Computed values

Q: What does transition-state theory on HSE06-D3(BJ)//r2SCAN+rVV10 with a CCSD(T) cluster correction give for the reaction PH3(g) → PH2* + H* (dissociative adsorption) at the two atoms of one dimer (bare Si and bare Si) on otherwise H-passivated Si(001)-2×1 surface (A = 2.36 nm² per surface cell) (remark: r2SCAN+rVV10 missed its lab check on barriers)?
A: The log10[k(800 °C)/s⁻¹], starting from the adsorbed state is 9.2 and the log10[k(1000 °C)/s⁻¹], starting from the adsorbed state is 9.8.

Task: estimate the transition-state theory on HSE06-D3(BJ)//r2SCAN+rVV10 result for the reaction O-H* + O-GaMe2* → (O)2GaMe* + CH4 (later ligand exchange; following O-H* + GaMe3 → O-GaMe2* + CH4; the grafted Ga is bonded to one O and one OH of the surface) on β-Ga₂O₃(010), hydroxylated, terminal OH 5.8 nm⁻², bridging OH 5.8 nm⁻² (A = 1.37 nm² per surface cell) (remark: r2SCAN+rVV10 missed its lab check on barriers).
Answer: log10 of the rate constant in s⁻¹ at 100 °C 3.9, log10 of the rate constant in s⁻¹ at 200 °C 6.0, log10 of the rate constant in s⁻¹ at 300 °C 7.3 and log10 of the rate constant in s⁻¹ at 400 °C 8.3

Task: estimate the transition-state theory on RPBE//r2SCAN+rVV10 result for the reaction O-InMe2* + H2O → O-InMe(OH)* + CH4 (co-reactant's ligand exchange; following O-H* + InMe3 → O-InMe2* + CH4; the grafted In is bonded to one O and one OH of the surface) on α-cristobalite SiO₂(101) surface with a single-silanol density of 4.9 nm⁻² (A = 1.63 nm² per surface cell) (remark: r2SCAN+rVV10 missed its lab check on barriers).
Answer: log10[k(300 °C)/s⁻¹], starting from the adsorbed state 3.8 and log10[k(400 °C)/s⁻¹], starting from the adsorbed state 5.3

Q: What does transition-state theory on r2SCAN+rVV10 give for the reaction MoCl3* → MoCl2* + Cl* (further dissociation; following MoCl5 → MoCl4* + Cl* and then MoCl4* → MoCl3* + Cl*; the grafted Mo is bonded to four Cu of the surface) on clean (111) surface of Cu (A = 0.88 nm² per surface cell) (remark: not checked against measurements)?
A: The log10 of the rate constant in s⁻¹ at 100 °C is 10.1, the log10 of the rate constant in s⁻¹ at 200 °C is 10.5, the log10 of the rate constant in s⁻¹ at 300 °C is 10.7 and the log10 of the rate constant in s⁻¹ at 400 °C is 10.9.

Q: What does transition-state theory on r2SCAN+rVV10 give for the reaction H* + H* → H2(g) (recombinative desorption) at the two atoms of one dimer (Si-H and Si-H) on H/Si(001)-(2×1) with one subsurface Ga atom under the active site (A = 2.36 nm² per surface cell) (remark: this method missed its lab check on barriers)?
A: The log10 of the rate constant in s⁻¹ at 400 °C is -1.3, the log10 of the rate constant in s⁻¹ at 600 °C is 2.0, the log10 of the rate constant in s⁻¹ at 800 °C is 4.1 and the log10 of the rate constant in s⁻¹ at 1000 °C is 5.6.

Task: estimate the transition-state theory on r2SCAN+rVV10 result for the etch step *ReF4 + *F → ReF5(g) (the Re is an adatom, and takes F from the terrace) on Re(0001) with 1.0 F per nm² on its terrace (1.05 nm² cell) (remark: not checked against measurements; a higher saddle may lie on the way; the products lie above the transition state).
Answer: log10 of the rate constant for crossing the barrier (in s⁻¹) at 25 °C -0.4, log10 of the rate constant for crossing the barrier (in s⁻¹) at 250 °C 5.1 and log10 of the rate constant for crossing the barrier (in s⁻¹) at 600 °C 8.0

Q: What does transition-state theory on r2SCAN+rVV10 give for the reaction CH3* → CH2* + H* (decomposition of an adsorbed fragment; the group's H moves to a surface Si atom that is two bonds from its site) at two neighbouring top atoms (Si-CH3 and bare Si) on 4H-polytype SiC(0001) otherwise covered by H (A = 0.98 nm² per surface cell) (remark: this method missed its lab check on barriers)?
A: The log10 of the rate constant in s⁻¹ at 1100 °C is 8.4, the log10 of the rate constant in s⁻¹ at 1350 °C is 9.1 and the log10 of the rate constant in s⁻¹ at 1600 °C is 9.6.

Q: What does transition-state theory on rev-vdW-DF2//r2SCAN+rVV10 give for the reaction H* + H* → H2(g) (recombinative desorption) at the two atoms of one dimer (Si-H and Si-H) on H/Si(001)-(2×1) with one subsurface Sb atom under the active site (A = 2.36 nm² per surface cell) (remark: r2SCAN+rVV10 missed its lab check on barriers; its electronic state is in doubt)?
A: The log10 of the rate constant in s⁻¹ at 400 °C is -1.0, the log10 of the rate constant in s⁻¹ at 600 °C is 2.4, the log10 of the rate constant in s⁻¹ at 800 °C is 4.6 and the log10 of the rate constant in s⁻¹ at 1000 °C is 6.1.

Q: What does transition-state theory on RPBE//r2SCAN+rVV10 give for the reaction H* + H* → H2(g) (recombinative desorption) at neighbouring atoms of two dimers in one row (Ge-H and Ge-H) on otherwise clean Ge(001)-(2×1) with the first atom dimerised to one B atom (A = 2.56 nm² per surface cell) (remark: r2SCAN+rVV10 missed its lab check on barriers)?
A: The log10 of the rate constant in s⁻¹ at 300 °C is 2.2, the log10 of the rate constant in s⁻¹ at 400 °C is 3.8 and the log10 of the rate constant in s⁻¹ at 500 °C is 5.1.

Task: estimate the transition-state theory on HSE06-D3(BJ)//r2SCAN+rVV10 result for the reaction Sn (adatom) + Ga (top layer) → Sn (top layer) + Ga (adatom) (an adatom's exchange into the top layer) on clean GaSb (110) facet (A = 1.58 nm² per surface cell) (remark: not checked against measurements).
Answer: log10 of the rate constant in s⁻¹ at 400 °C 5.4, log10 of the rate constant in s⁻¹ at 550 °C 6.7 and log10 of the rate constant in s⁻¹ at 700 °C 7.7

Task: estimate the transition-state theory on r2SCAN+rVV10 result for the reaction N-SiHCl2* + NH3 → N-SiHCl(NH2)* + HCl (co-reactant's ligand exchange; following N-H* + SiHCl3 → N-SiHCl2* + HCl; the grafted Si is bonded to one NH of the surface) on β-Si₃N₄(0001) with 6.0 surface NH₂ and 6.0 surface NH species per square nanometre (A = 1.50 nm² per surface cell) (remark: this method missed its lab check on barriers; the products lie above the transition state).
Answer: log10[k(300 °C)/s⁻¹], starting from the adsorbed state 11.5 and log10[k(400 °C)/s⁻¹], starting from the adsorbed state 11.9

Q: What does transition-state theory on RPBE//r2SCAN+rVV10 give for the reaction Al (second layer) + Si (top layer) → Al (top layer) + Si (second layer) (direct exchange between the top two layers; the two bonded atoms swap places directly, with no adatom or vacancy to help) on clean Si(001)-2×1, strained by +1.5% in its plane (2.44 nm² cell) (remark: not checked against measurements; a bare dimer is flat rather than buckled in some state; on this stretched face a flat dimer may be lower)?
A: The log10 of the rate constant in s⁻¹ at 400 °C is 3.4, the log10 of the rate constant in s⁻¹ at 600 °C is 5.8, the log10 of the rate constant in s⁻¹ at 800 °C is 7.3 and the log10 of the rate constant in s⁻¹ at 1000 °C is 8.3.

Task: estimate the transition-state theory on r2SCAN+rVV10 result for the reaction Ge2H6(g) → GeH3* + GeH3* (dissociative adsorption) at the two atoms of one dimer (bare Ge and bare Ge) on otherwise H-terminated Si₀.₅Ge₀.₅(001)-(2×1), coherently strained to Si (−2.0% strain) (A = 2.36 nm² per surface cell) (remark: this method missed its lab check on barriers; one random arrangement of the alloy).
Answer: log10[k(800 °C)/s⁻¹], starting from the adsorbed state 8.0 and log10[k(1000 °C)/s⁻¹], starting from the adsorbed state 8.6

Q: What does transition-state theory on ωB97M-V//r2SCAN+rVV10 give for the ligand transfer F* + AlCl3 → Cl* + AlFCl2, which hands Cl to a top Zr atom (originally bonded to 5 F and 3 O) on fluorinated (1̄11)-oriented slab of monoclinic ZrO₂ with 18.0 × 10¹⁴ fluorine atoms per cm² (surface area of 1.33 nm² per cell) (remark: r2SCAN+rVV10 missed its lab check on barriers; a higher saddle may lie on the way; the products lie above the transition state; the starting site has a lower form; the surface is metastable, as it has a lower form)?
A: The log10 of the kinetic constant in s⁻¹ for the adsorbed molecule passing over the barrier at 150 °C is 3.9, the log10 of the kinetic constant in s⁻¹ for the adsorbed molecule passing over the barrier at 250 °C is 5.5 and the log10 of the kinetic constant in s⁻¹ for the adsorbed molecule passing over the barrier at 350 °C is 6.6.

Q: What does transition-state theory on RPBE//r2SCAN+rVV10 give for the etch step *MoOCl2 + *Cl → MoOCl3(g) (the Mo is an adatom, and takes Cl from the terrace) on Mo(110) with a terrace Cl coverage of 5.4 nm⁻² (surface area of 1.12 nm² per cell) (remark: not checked against measurements; a structure isn't fully relaxed; the products lie above the transition state; the saddle may be that of another motion)?
A: The log10 k_f (s⁻¹) at 25 °C, from an intermediate over the barrier is 2.7, the log10 k_f (s⁻¹) at 250 °C, from an intermediate over the barrier is 7.0 and the log10 k_f (s⁻¹) at 600 °C, from an intermediate over the barrier is 9.3.

Q: What does transition-state theory on r2SCAN+rVV10 give for the etch step (*Ge)2(*GeH)GeH + HF(g) + H2O(g) → (*Ge)(*GeH)GeHF + *GeH + H2O(g) (HF breaking the Ge-Ge back bond, with H2O as the proton's relay) on Ge(100)-(2×1), with one H on each dimer atom (1.28 nm² cell) (remark: this method missed its lab check on barriers)?
A: The log base 10 of the per-second reaction rate constant of the adsorbed species at 25 °C is -16.8, the log base 10 of the per-second reaction rate constant of the adsorbed species at 250 °C is -4.5 and the log base 10 of the per-second reaction rate constant of the adsorbed species at 600 °C is 2.0.